| Crystal | Case | Functional | Remark | 0 K thermochemical limit for the reaction [eV] |
|---|---|---|---|---|
| dissociative electron ionisation of an isolated TeO molecule into Te⁺, neutral O and 2 outgoing electrons | - | r2SCAN-D4//ωB97X-D3(BJ) | not checked against measurements | 12.99 |
| gas-phase reaction e + RuH<sub>3</sub> → RuH<sub>2</sub>⁺ + H + 2e with rearrangement of the fragment ion | - | CCSD(T)//ωB97X-D3(BJ) | not checked against measurements | 9.99 |
| gas-phase dissociative electron attachment e⁻ + TiMe → Ti + CH3⁻ | - | B2GP-PLYP-D3(BJ)//ωB97X-D3(BJ) | not checked against measurements; a ground state's spin is unsure | 2.04 |
| dissociative attachment process e + InFCl → Cl⁻ + InF in the gas phase | - | CCSD(T)//ωB97X-D3(BJ) | not checked against measurements | -1.89 |
| the gas-phase dissociative ionization e⁻ + TeHI → TeI + H⁺ + 2 e⁻ | - | PBE0-D3(BJ)//ωB97X-D3(BJ) | not checked against measurements | 16.07 |
| gas-phase dissociative ionization e⁻ + PhSH → Ph + SH⁺ + 2 e⁻ | parent molecule: benzenethiol | r2SCAN-D4//ωB97X-D3(BJ) | not checked against measurements | 13.90 |
| the gas-phase dissociative electron attachment e⁻ + SiMeI2 → SiI2 + CH3⁻ | - | PBE0-D3(BJ)//ωB97X-D3(BJ) | not checked against measurements | 2.31 |
| gas-phase ion-pair formation e⁻ + BMe2(OSiH3) → BMe(OSiH3)⁺ + CH3⁻ + e⁻ | - | ωB97M-V//ωB97X-D3(BJ) | not checked against measurements | 9.77 |
| the gas-phase dissociative ionization e⁻ + ZnMe(dmp) → ZnMe⁺ + dmp + 2 e⁻ | dmp: 3-dimethylaminopropyl | PBE0-D3(BJ)//ωB97X-D3(BJ) | not checked against measurements | 10.48 |
| F⁻ formation from CF<sub>3</sub>CF=CHF by gas-phase DEA with CHFCFCF<sub>2</sub> as the neutral co-product | parent molecule: (Z)-1,2,3,3,3-pentafluoropropene | B2GP-PLYP-D3(BJ)//ωB97X-D3(BJ) | not checked against measurements | 1.64 |
| gas-phase dissociative electron attachment e⁻ + AlH(NEtMe) → Al(NEtMe) + H⁻ | - | CCSD(T)//ωB97X-D3(BJ) | not checked against measurements | 1.03 |
| gas-phase dissociative ionization e⁻ + InMe2(NCO) → InMe(NCO)⁺ + CH3 + 2 e⁻ | - | B2GP-PLYP-D3(BJ)//ωB97X-D3(BJ) | not checked against measurements | 9.56 |
| gas-phase dissociative ionization e⁻ + AlH2(iBu) → AlH2 + iBu⁺ (rearranged) + 2 e⁻ | - | PBE0-D3(BJ)//ωB97X-D3(BJ) | not checked against measurements | 9.59 |
| gas-phase dissociative electron attachment e⁻ + MoO2Cl2(SMe2) → MoOCl2(SMe2)⁻ + O | - | ωB97M-V//ωB97X-D3(BJ) | not checked against measurements | 3.56 |
| gas-phase dissociative ionization e⁻ + Ru(EtCp)Et → RuEt⁺ (rearranged) + EtCp + 2 e⁻ | - | PBE0-D3(BJ)//ωB97X-D3(BJ) | not checked against measurements | 10.78 |
| gas-phase dissociative electron attachment e⁻ + NbCl4(SMe) → NbCl4 + SMe⁻ | - | B2GP-PLYP-D3(BJ)//ωB97X-D3(BJ) | not checked against measurements | 0.57 |
| gas-phase ion-pair formation e⁻ + Ir(Me-amd)(C2H4)2 → Ir(C2H4)2⁺ + Me-amd⁻ + e⁻ | Me-amd: N,N'-dimethylacetamidinato | B2GP-PLYP-D3(BJ)//ωB97X-D3(BJ) | not checked against measurements; a ground state's spin is unsure | 9.45 |
| gas-phase dissociative electron attachment e⁻ + NiCp2 → NiCp⁻ + Cp | - | B2GP-PLYP-D3(BJ)//ωB97X-D3(BJ) | not checked against measurements; a ground state's spin is unsure | 2.31 |
| gas-phase dissociative ionization e⁻ + Ir(allyl)(CO) → Ir(CO)⁺ + allyl + 2 e⁻ | - | B2GP-PLYP-D3(BJ)//ωB97X-D3(BJ) | not checked against measurements | 11.90 |
| the gas-phase ion-pair formation e⁻ + Si(OEt)2 → Si(OEt)⁺ + OEt⁻ + e⁻ | - | B2GP-PLYP-D3(BJ)//ωB97X-D3(BJ) | not checked against measurements | 9.17 |
| dissociative electron attachment to gas-phase TaF<sub>3</sub>(NH<sub>2</sub>) producing TaF<sub>3</sub>⁻ and NH<sub>2</sub> | - | PBE0-D3(BJ)//ωB97X-D3(BJ) | not checked against measurements | 3.05 |
| gas-phase dissociative electron attachment e⁻ + HfEt(NMe2) → Hf(NMe2) + C2H5⁻ | - | ωB97M-V//ωB97X-D3(BJ) | not checked against measurements; the spin-orbit correction may lower a closed shell slightly too much | 3.01 |
| gas-phase dissociative ionization e⁻ + SiF3(SMe) → SiF3⁺ + SMe + 2 e⁻ | - | CCSD(T)//ωB97X-D3(BJ) | not checked against measurements | 13.10 |
| appearance of Cl⁺ from gaseous ZrCl<sub>3</sub>(OSiH<sub>3</sub>) under electron impact (co-products: ZrCl<sub>2</sub>(OSiH<sub>3</sub>) + 2 e⁻) | - | CCSD(T)//ωB97X-D3(BJ) | not checked against measurements | 17.88 |